Crystal	Space group	Case	Theory	Remark	Total magnetic moment per atom [Bohr magnetons per atom]	observed
hexagonal close-packed Ni	-	-3% biaxial strain in the (10-10) plane, other dimensions held	DFT-PBEsol	-	0.58	unstrained Ni (fcc, Fm-3m): saturation moment per atom 0.604 μB
VGdO4	P2/c, monoclinic	on the lattice of GdTaO4	DFT-r2SCAN	-	1.17	-
Mn5Mo3	P4/mmm, tetragonal	-	DFT-r2SCAN	doubtful	1.43	-
Rh2CoFe5	I4/mmm, tetragonal	-1.5% biaxial strain in the (001) plane	HISS	-	2.40	-
NiPd2	P-3m1, trigonal	-	DFT-PBEsol	-	0.51	-
Ni5Ag3	Pmm2	-	OFR2	-	0.31	-
NiF2	Pa-3, cubic	on the lattice of PdF2	DFT-HSE06	-	0.67	-
V2FeTeS5	Cm, monoclinic	on the lattice of FeNb2TeS5	DFT (LDA)	-	0.21	-
AuCoTi4	P4/mmm, tetragonal	-	DFT-r2SCAN	-	0.08	-
Mn3B	Pnma, orthorhombic	-	SCAN	-	2.46	-
B2 CoSi	-	spins alternating (001) planes	DFT-r2SCAN	-	0.00	-
CuNpPO	P4/nmm, tetragonal	+2.4% uniaxial strain along [001]	DFT-r2SCAN	-	0.79	-
Fe3C2	Cmcm, orthorhombic	-	DFT-r2SCAN	doubtful	0.75	-
MoSbF6	R-3	-	DFT-PBEsol	-	0.38	-
Co2AgCu	R-3m	spins parallel	MS-B86bl	-	0.88	-
FePtZnCu	I-4m2	-	DFT-PBEsol	-	0.73	-
Ba2CaV2O7	Cmc21	-	DFT-r2SCAN	-	0.00	-
CoZrO3	R-3	-	DFT-HSE06	-	0.60	-
VNbBr6	P-31m, trigonal	-	HSE06+D3(BJ)	-	0.25	-
Ir2MnGa	P4/mmm, tetragonal	spins up-up-down	DFT-PBEsol	-	0.33	-
FePd3Pt5	Imm2	spins ferromagnetic	DFT-PBEsol	-	0.56	-
Pd3Co	R-3m, rhombohedral	at 5 GPa	DFT (LDA)	-	0.71	Pd3Co (phase not stated) at ambient pressure: saturation moment per atom 0.84 μB
Pt2MnSc	P4/mmm, tetragonal	-3.6% biaxial strain in the (001) plane	DFT-r2SCAN	-	0.96	-
AuFe4GeC2	P-6m2, hexagonal	-	PBEsol+SOC	-	0.61	-